Calculations on a Se-for-Br substitution (next to 1 Mn) in Rb2MnBr4 (No. 139) (1 in every 16 substituted) with HSE yield a total spin magnetic moment of the cell of 1 μ_B and a maximum spin magnetic moment on a single atom of 4.629 μ_B.

With GAM, we obtain for the CoPt2 (110) surface (No. 139) (thickness t = 5.7 Å) a density of states within about 0.2 eV of the Fermi energy of 1.408 states/eV per atom, a near-E_F spin polarization of -64.31 % and a maximum spin magnetic moment on a single atom of 2.215 μ_B.